formula; symmetry; theory; ΔHf [eV atom⁻¹]
AuAsS; Cm, no. 8; rVV10; 0.01